formula, space group, case, functional, remark, result
nickel disilicide, "Immm, orthorhombic", "indium dopant on a silicon site (InSi), doped at 1 in 16, biaxially strained by +2% in the (110) plane", GGA-PBEsol, -, N(E) within ~0.4 eV of EF 0.281 states/eV per atom
yttrium disilicide, "P6/mmm, hexagonal", "neutral yttrium vacancy (VY), 24 atoms per supercell", PW91, -, N(E) within ~0.4 eV of EF 0.516 states/eV per atom
Ru2CoNiAl4, "R-3m, rhombohedral", "neutral nickel-on-cobalt antisite defect (NiCo), 32 atoms per supercell", GGA-PBEsol, doubtful, N(E) within ~0.4 eV of EF 0.241 states/eV per atom
palladium ditelluride, "C2/m, monoclinic", -, GGA-PBE, -, N(E) within ~0.4 eV of EF 0.470 states/eV per atom
Ta3B2, "P4/mbm, tetragonal", "neutral boron vacancy (VB), 30 atoms per supercell", LDA, -, N(E) within ~0.4 eV of EF 0.369 states/eV per atom
Zr2V3Fe, R-3m, "Ti substituting for Zr, 1 in 8", GGA-PBEsol, -, N(E) within ~0.4 eV of EF 0.981 states/eV per atom
TaW5N6, P3m1, -, LDA, -, N(E) within ~0.4 eV of EF 0.677 states/eV per atom
Sn2Si3C4Ge, "P3m1, trigonal", "nitrogen dopant on a carbon site (NC) (next to 3 Si and 1 Sn), on 1 of 16 sublattice sites", PBE+D3, -, N(E) within ~0.4 eV of EF 0.123 states/eV per atom
C14 Laves phase KAu2, -, -, GGA-PBE, -, N(E) within ~0.4 eV of EF 0.249 states/eV per atom
W2MoGeSi5, I4mm, "neutral Mo-on-Si antisite (site 3 of 5), 36-atom cell", GGA-PBEsol, -, N(E) within ~0.4 eV of EF 0.281 states/eV per atom
Nb2Mo4IrPt, "Pm, monoclinic", -, r²SCAN, -, N(E) within ~0.4 eV of EF 0.990 states/eV per atom
La2CoNi7Zn2, "P-6m2, hexagonal", -, GGA-PBE, -, N(E) within ~0.4 eV of EF 0.896 states/eV per atom; spin polarization around the Fermi energy -30.15 %; highest spin moment of any atom 1.099 μB